Calculations on orthorhombic CoNiH2 (space group Pmma) with r2SCAN yield a magnetization M of 0.0 Bohr magnetons per atom. With r2SCAN+rVV10, we obtain for monoclinic BaC2 (space group C2/m) a magnetization M of 0.0 Bohr magnetons per atom. With PBEsol, we obtain for rhombohedral Hf3NH2 (space group R-3m) a magnetization M of 0.0 Bohr magnetons per atom. Calculations on orthorhombic Y3RuO (space group Pnma) with r2SCAN yield a magnetization M of 0.0 Bohr magnetons per atom.